r²SCAN run on Ti7SnO16 in P1, (01-2) surface finished: surface formation energy = 1.11 J m⁻²
r²SCAN run on Y2ZnS4 in Fd-3m, (100) surface finished: surface formation energy = 0.56 J m⁻²
r²SCAN run on monoclinic Y-Mg-Ni compound YMg11Ni in C2/m, (021) face, non-spin-polarized finished: surface formation energy = 0.83 J m⁻²
r2SCAN+rVV10 run on monoclinic HgSn3SbP in P2_1/m, (10-2) face finished: surface formation energy = 0.47 J m⁻²
r²SCAN run on triclinic Ag8PbCd15Ga8S32 in P1, (01-1) face finished: surface formation energy = 0.31 J m⁻²
r²SCAN run on Ni5Pd4 in I4/mmm, (301) surface finished: surface formation energy = 1.60 J m⁻²
r²SCAN run on Bi2Ru2O7 pyrochlore, (110) face finished: surface formation energy = 0.97 J m⁻²
r²SCAN run on Y3Sc2Ga3O12 in Ia-3d, (100) surface finished: surface formation energy = 1.61 J m⁻²
r2SCAN+rVV10 run on orthorhombic La-Cu compound LaCu in Pnma, (210) face finished: surface formation energy = 1.10 J m⁻²
r²SCAN run on CuPd5Se8 in C2/m, (001) surface finished: surface formation energy = 0.39 J m⁻²
r²SCAN run on trigonal Sr2InGe3 (strontium indium germanide) in P3m1, (01-12) face finished: surface formation energy = 0.49 J m⁻²
r²SCAN run on cubic Mg6SiO8 in Fm-3m, (311) face (remark: may be polar) finished: surface formation energy = 2.23 J m⁻²